First-principles data

one added water molecule (whole or as two hydroxyls) in amorphous In-Ga-Zn oxide (In:Ga:Zn = 2:1:1), at a site beside a void where it rests at charge 0 as two hydroxyls, with O bonded to Ga at 1.86 Å, Zn at 1.95 Å, and O bonded to Ga at 2.03 Å, Zn at 2.05 Å, In at 2.21 Å, Fermi level at the conduction band minimum, against water vapour
functional: HSE06 (relaxed in HSE06)
remark: a learned potential made the glass; not checked against measurements, and a related check on crystals missed; without dispersion; one site in one model
E_f (q = 0): -0.56 eV

atomic Mo adsorbed on Mo(110) precovered with 23.2 B per nm², 1.12 nm² cell
functional: RPBE//rev-vdW-DF2
remark: the same calculation in rev-vdW-DF2 missed its lab check on clean surfaces
ΔE_form vs. Mo(s): -0.83 eV
coverage-induced change in adsorption energy from the clean surface (positive if weaker): -1.83 eV

N on O's site in amorphous In-Ga-Zn oxide (In:Ga:Zn = 2:1:3), at an O site originally bonded to In at 2.05 Å, Zn at 2.16 Å, In at 2.28 Å, In at 2.29 Å, Fermi level at the conduction band minimum, against ½N2 and ½O2
functional: HSE06 (relaxed in HSE06)
remark: a learned potential made the glass; not checked against measurements, and a related check on crystals missed; one site in one model
E_f (q = +1): 5.16 eV
E_f (q = 0): 4.80 eV
E_f (q = -1): 4.12 eV

adsorbed cyclo[CCH₂CH₂CHCHCH₂CH₂CH] on the Si-terminated IrSi(011) surface (axes b < a < c)
functional: optB88-vdW//rev-vdW-DF2
remark: the same calculation in rev-vdW-DF2 missed its lab check
E_form using CH₄ gas and H₂ gas as references: 7.27 eV

CH2CH adsorbed on Al/Rh-terminated RhAl(110)
functional: optB88-vdW//rev-vdW-DF2
remark: the same calculation in rev-vdW-DF2 missed its lab check
E_form using CH₄ gas and H₂ gas as references: 2.09 eV

N_O defect in a-In-Ga-Zn-O with a cation ratio of In:Ga:Zn = 1:1:4, O site with d(O–Ga) = 1.84 Å, d(O–Zn) = 1.99, 2.25 Å and d(O–In) = 2.18 Å in the defect-free cell, εF at CBM, μ = ½E(N₂) and ½E(O₂)
functional: HSE06
remark: a learned potential made the glass; not checked against measurements, and a related check on crystals missed; a single hole may be bound too weakly; one site in one model
E_f (q = 0): 4.70 eV

V_O defect in the interface region of a-Al₂O₃ on a-In₃GaZn₂O₈, a-Al₂O₃ side, 5.2 Å from interface 2, site with 3 Al nearest neighbors, Fermi level at the valence band maximum of a-In₃GaZn₂O₈, O₂ molecule reference
functional: HSE06
remark: one site in one model; the defect moves or rebonds away from this site; a lower structure may be missing; not checked against measurements
E_f (q = +2): -1.48 eV

NH on the silicon-terminated PtSi(011) surface, Miller index referred to axes b < a < c
functional: r2SCAN+rVV10//rev-vdW-DF2
remark: the same calculation in rev-vdW-DF2 missed its lab check; the surface itself rearranges
E_form using NH₃ gas and H₂ gas as references: 0.17 eV

fluorine interstitial (F_i) in a-In-Ga-Zn-O with In:Ga:Zn = 3:2:1, fluoride site at q = -1, bond lengths F–In 2.14 and 2.26 Å, F–Ga 2.31 Å, EF at the CBM, relative to ½F₂
functional: r2SCAN
remark: a learned potential made the glass; not checked against measurements; one site in one model
E_f (q = -1): -2.60 eV

CHCHC(O)CHCCHC adsorbed on the Ru(0001) surface
functional: RPBE//rev-vdW-DF2
remark: the same calculation in rev-vdW-DF2 missed its lab check
formation energy taking CH₄(g), H₂O(g) and H₂(g) as reference states: 9.26 eV

oxygen interstitial (O_i) in a-In-Ga-Zn-O with In:Ga:Zn = 4:1:1, at a site where it rests at charge 0 as a peroxide ion, with O bonded to In at 2.32 Å, In at 2.35 Å, Zn at 2.49 Å, and O bonded to In at 2.24 Å, In at 2.27 Å, In at 2.62 Å, Fermi level at the conduction band minimum, against ½O2
functional: r2SCAN
remark: a learned potential made the glass; not checked against measurements, and a related check on crystals missed; one site in one model; includes a lasting rearrangement of the glass
E_f (q = 0): 0.32 eV
E_f (q = -2): -0.39 eV

interstitial Cl in amorphous In-Ga-Zn oxide (In:Ga:Zn = 1:3:2), at a site where it rests at charge -1 as a chloride ion, with Cl bonded to Ga at 2.39 Å, Zn at 2.49 Å, Zn at 2.64 Å, Fermi level at the conduction band minimum, against ½Cl2
functional: DD-PBE0
remark: a learned potential made the glass; not checked against measurements; one site in one model
E_f (q = -1): -1.56 eV